## wurtzite cadmium sulfide, +2% biaxial strain in the (10-10) plane
DFT (PBEsol) results
remark: doubtful
mean electronic relative permittivity: 6.371
long-wavelength refractive index (mean over directions): 2.524
lab value: unstrained CdS (P63mc): electronic permittivity 5.38, refractive index 2.5 (visible spectrum)